Crystal; Space group; Method; Remark; Result
KZnBi; P6_3/mmc; r2SCAN+rVV10; -; "density 5.32 g/cc; energy above the convex hull of competing phases -29 meV atom⁻¹; atomization energy per atom 2.08 eV atom⁻¹; electronic density of states at the Fermi level N(E_F) 0.01 per eV per atom"
monoclinic Rb2KLuF6; -; r2SCAN+rVV10; -; net spin moment 0.00 μB/atom
Na7Hf6F31; R-3; r2SCAN; -; "density 5.96 g/cc; energy above the convex hull of competing phases -11 meV atom⁻¹; atomization energy per atom 5.45 eV atom⁻¹"
Na3Li(SO4)2; P-3m1; r2SCAN+rVV10; -; "density 2.88 g/cc; energy above the convex hull of competing phases 21 meV atom⁻¹; atomization energy per atom 4.43 eV atom⁻¹"
CoTeCl; C2/m; r2SCAN+rVV10; -; "density 5.73 g/cc; energy above the convex hull of competing phases 123 meV atom⁻¹; atomization energy per atom 3.45 eV atom⁻¹"
Nd2Ti2O5S2; I4/mmm; r2SCAN; -; cell volume per atom 15.7 Å^3/atom
RbKPdTe2; Imm2; r2SCAN+rVV10; without LO-TO splitting; highest Γ-point phonon frequency 197 cm⁻¹
Pb2HoSbO6; P21/c; r2SCAN; -; "density 9.26 g/cc; energy above the convex hull of competing phases 16 meV atom⁻¹"